Computed values

PET-OMat-S (machine-learned potential) predicts that Cs4Li3AgTi2Te8 [C2] (+2% biaxial strain in the (001) plane, other dimensions held) has an E_strained − E_unstrained of 2.902 meV/atom and a ⟨σ∥⟩ (tension positive) of 0.600 GPa.